DFT results

Crystal  Case  Method  Remark  Relative energy of the final state (zero: separated neutral site and H₂ gas molecule) [eV]
normal Al-O bond near the interface of a-Al₂O₃ on a WSe₂ monolayer  1.8 Å into the amorphous Al2O3 from interface 1, total charge 0, reaction: among the atoms of Al-O + H2, a step that breaks Al-O and H-H and forms Al-H, Al-O and O-H  HSE06+D3(BJ)  one path at one site in one model; an end point may not be fully relaxed; the path dips below its end; not checked against measurements  0.94